Simulation summary

Formula, Space group, Case, Functional, Result, experiment
LuMn2C2, Fddd, -, r2SCAN+rVV10, ΔHf -0.3 eV per atom, -
Mn, R-3m, "(0001) surface, 9.9 Å film", HSE06, computed Eg 0.0 eV, "bulk Mn (phase not stated): band gap = 0 eV (a metal, no gap)"